compound	space group	system	functional	remark	result
MgCd3Se3S	R3m	-	WC	doubtful: it includes the strain energy of another functional's geometry	energy relative to the composition-weighted average of MgCd<sub>3</sub>S<sub>4</sub> and MgCd<sub>3</sub>Se<sub>4</sub> in their P-43m forms 4.166 meV/atom
KTl<sub>3</sub>F<sub>4</sub>	Pm, no. 6	-	PET-MAD-S 1.6 (machine-learned potential)	-	VRH shear modulus G 8.37 GPa; Hill-averaged Young's modulus 22.30 GPa; Poisson's ratio from the Hill-averaged bulk and shear moduli 0.333; longitudinal wave velocity of the polycrystalline aggregate 2.143 km s⁻¹; v<sub>t</sub> (polycrystal) 1.074 km s⁻¹; Debye characteristic temperature from elastic data 130.3 K
SrCaO2	R-3m	-4.5% biaxial strain in the (11-20) plane	AM05	-	cell volume per atom 14.5 Å³/atom
Ga₂InAlS₄Se₂	P1	-	DFT-r2SCAN	-	hole effective mass m<sub>h</sub>* harmonically averaged over directions 0.941 m₀; highest zone-center phonon frequency of the computed cell 429.7 cm-1; energy relative to the composition-weighted average of InGaS<sub>2</sub>Se and AlGaS<sub>2</sub>Se in their Cm forms -1.952 meV/atom